DFT results

[RPBE at r2SCAN's lattice] AlN, point defect Nᵢ, charge -1, Cs symmetry: length of the defect's N-N bond = 1.512 Å